C5H5BBrF4N (space group C2/c) by HSE -> calculated band gap 4.8 eV